Computed values

| Crystal | Symmetry | Functional | Remark | Result |
|---|---|---|---|---|
| ordered Mg₀.₂Cd₀.₈Te | I-4m2 | r2SCAN+rVV10 with HSE06 band edges | - | p-type doping limit above the VBM -0.05 eV; n-type pinning energy below the conduction band minimum -0.14 eV |
| Sc₃GaTe₆ | Cmc2₁ | r2SCAN+rVV10 with HSE06 band edges | - | p-type doping limit above the VBM -0.27 eV; n-type pinning energy below the conduction band minimum 0.18 eV |
| CeHf₃O₈ | P-1 | r2SCAN with HSE06 band edges | only lower bounds | p-type doping limit above the VBM 1.38 eV |
| Ac₃Si₂S₈I | C2/c | r2SCAN+rVV10 with HSE06 band edges | only lower bounds | p-type doping limit above the VBM 0.33 eV; n-type pinning energy below the conduction band minimum 0.75 eV |
| Ag₂ZnSiS₄ | Pc | r2SCAN with HSE06 band edges | - | p-type doping limit above the VBM 0.26 eV; n-type pinning energy below the conduction band minimum 1.17 eV |
| KZn4P3 | R-3m | r2SCAN with HSE06 band edges | - | p-type doping limit above the VBM -0.42 eV; n-type pinning energy below the conduction band minimum 0.38 eV |
| Ba2LaTaO6 | P21/c | r2SCAN with HSE06 band edges | only lower bounds | p-type doping limit above the VBM 1.17 eV; n-type pinning energy below the conduction band minimum 0.26 eV |
| La₂ZnPdO₆ | P2₁/c | r2SCAN with HSE06 band edges | - | p-type doping limit above the VBM 1.18 eV; n-type pinning energy below the conduction band minimum 0.70 eV |
| ordered Ba₁.₅Sr₀.₅ZnWO₆ | R3m | r2SCAN with HSE06 band edges | - | p-type doping limit above the VBM 1.95 eV; n-type pinning energy below the conduction band minimum 0.63 eV |
| cadmium pyroborate | P-1 | r2SCAN with HSE06 band edges | only lower bounds | p-type doping limit above the VBM 0.80 eV; n-type pinning energy below the conduction band minimum 0.32 eV |
| ordered Cd₀.₂Zn₀.₈O | I-4m2 | r2SCAN with HSE06 band edges | - | p-type doping limit above the VBM 0.11 eV; n-type pinning energy below the conduction band minimum -1.77 eV |
| Cu2CdGeSeS3 | Cm | r2SCAN with HSE06 band edges | - | p-type doping limit above the VBM 0.22 eV; n-type pinning energy below the conduction band minimum 0.48 eV |
| SrBiS₂F | P4/nmm | r2SCAN+rVV10 with HSE06 band edges | By its imaginary polar vibration the perfect crystal would distort at 0 K, and these numbers are for the undistorted form | p-type doping limit above the VBM 0.20 eV; n-type pinning energy below the conduction band minimum -0.56 eV |
| Cu₂WO₄ | P-1 | r2SCAN with HSE06 band edges | - | p-type doping limit above the VBM -0.03 eV; n-type pinning energy below the conduction band minimum 1.12 eV |
| Cu₂SiS₃ | Cmc2₁ | r2SCAN with HSE06 band edges | - | p-type doping limit above the VBM -0.44 eV; n-type pinning energy below the conduction band minimum 1.15 eV |
| 2H-molybdenum sulfide selenide | - | r2SCAN+rVV10 with HSE06 band edges | - | p-type doping limit above the VBM -1.42 eV; n-type pinning energy below the conduction band minimum -0.93 eV |